Calculated properties

crystal  symmetry  case  method  remark  result
Nb_Si defect 0.6 Å beneath the Ni-terminated (100) surface of δ-Ni2Si  -  indices refer to a cell with b < a < c  RPBE on rescaled rev-vdW-DF2 geometries  the same calculation in rev-vdW-DF2 missed its lab check on pure metals; reference state: metastable, as a structure with a displaced host atom lies lower  segregation energy relative to the equivalent site 3.5 Å below the surface (negative if this site is favored) -0.02 eV
cubic ZnS  #216  Zn-site In at the (111) ISF, charge state +1  DFT-r2SCAN  not checked against measurements  dopant segregation energy at the site closest to the fault plane, taken from the side of the polar fault with the lower dopant energy, negative values meaning segregation is favored -0.013 eV
Ru  Fm-3m  Ir on Ru's site at the coherent twin boundary on (111)  PBEsol on r²SCAN geometries  not checked against measurements  E_seg at the site nearest the fault plane, negative for binding 0.134 eV; ΔE_seg (most favorable site near the fault, negative = segregation favored) 0.004 eV
cubic Si  #227  Si-site N at the (111) ISF, charge state 0, with its electron or hole retained, as under heavy doping  DFT-r2SCAN  not checked against measurements  E_seg at the site nearest the fault plane, negative for binding -0.059 eV
cubic AlN  #216  Li interstitial at the (111) intrinsic stacking fault, charge state +1  r²SCAN (VASP)  not checked against measurements; uncertain by about 0.02 eV from the potential step across the fault  minimum segregation energy over sites in the planar fault, for the side of the polar fault on which the defect has the lower energy, negative if bound to the fault 0.508 eV; dopant segregation energy at the most favorable site near the fault, taken from the side of the polar fault with the lower dopant energy, negative values meaning segregation is favored 0.001 eV